Computed values

| crystal | system | theory | remark | ΔE_B(C 1s) relative to gas-phase TMIn (C bound to 3 H and In) [eV] | initial state contribution to the C 1s XPS shift relative to C bonded to 3 H and In in InMe3 vapour [eV] | screening contribution to the C 1s binding-energy shift relative to C bonded to 3 H and In in trimethylindium vapour [eV] |
|---|---|---|---|---|---|---|
| zinc-blende ZnS(110) with as many H2S as top-layer Zn, one in three dissociated to SH and H | C atom (in C2H6In; bonded to 3 H and In; one of 2 alike) of the adsorbed product of the step S-H* + InMe3 → S-InMe2* + CH4, adsorbed at an areal density of 0.82/nm² | r2SCAN ΔSCF on r2SCAN+rVV10 geometries | not checked against measurements; the surface is metastable, as it has a lower form; the product may have lower forms | -0.84 | 0.34 | -1.18 |